Computed values

interstitial oxygen near the interface between amorphous HfO2 and the underlying amorphous In3GaZn2O8, 5.1 Å deep in the a-HfO2 layer measured from interface 1, with bonds to 3 Hf and 1 O when charged +2, and to 3 Hf when charged -2; HISS (remark: one site in one model; one charge is only metastable; the glass itself may hold the carrier; the defect moves or rebonds away from this site; a charge may be bound only by the small cell; the same calculation in HSE06 missed its lab check); (+1/0) charge transition level above the VBM of amorphous In3GaZn2O8 -0.07 eV
C_O-H complex near the a-Al2O3/a-In3GaZn2O8 interface, 2.3 Å from interface 1 on the amorphous In3GaZn2O8 side; HISS (remark: one site in one model; one charge is only metastable; the passivant doesn't stay bonded at the defect; includes a wider rearrangement of the stack; an unsure charge correction; its depth differs with its charge; the same calculation in HSE06 missed its lab check); (+5/+4) charge transition level above the VBM of amorphous In3GaZn2O8 5.04 eV